Calculated properties

[r2SCAN+rVV10] cubic CsRuBr6 (F-43m, No. 216): V/N = 35.2 A^3/atom
[r2SCAN+rVV10] monoclinic La6Sb2TeSe3 (C2/m, No. 12): V/N = 31.2 A^3/atom